DFT results

| compound | symmetry | theory | volume [Å³/atom] |
|---|---|---|---|
| Pb2ZnSSe2 | Imm2 | HSE06 | 24.9 |
| BaCaPtO3 | C2/m | r2SCAN | 15.4 |